Computed values

Crystal	Case	Functional	Remark	XPS chemical shift of Xe 3d5/2 vs. Xe bonded to 2 F in XeF<sub>2</sub>(g) [eV]
amorphous Al<sub>2</sub>O<sub>3</sub> with 7.2 OH groups/nm²	Xe atom (no bond to the surface) of reacted XeF2 (split into Xe (with no bond to the surface) and 2 × F (on Al)), areal coverage of 0.90 per square nanometer	PBEsol ΔSCF on r2SCAN+rVV10 geometries	not checked against measurements; one small patch, and a learned potential made the glass; the surface is metastable, as it has a lower form; other products may be lower	-3.85